Q: What does r²SCAN+rVV10 give for the reaction Zn-O + HCl → Zn-Cl + H-O of one molecule with one Zn-O bond in a-InGaZnO$_{4}$ (products, typical 1.95 Å Zn–O bond, attacked Zn bonded to 4 O, the O that leaves bonded to 2 Zn and 2 In at 93°, 93° and 127° to the bond) (remark: a learned potential made the glass; other bonds change too; the molecule falls apart with no barrier; the attacked bond doesn't fully break)?
A: The q$_{Bader}$(attacked Zn) is 1.31 e, the Bader charge of the leaving oxygen is -1.28 e, the Bader charge on the Cl atom of the molecule is -0.65 e and the atoms-in-molecules (AIM) net charge of the transferred hydrogen is 0.61 e.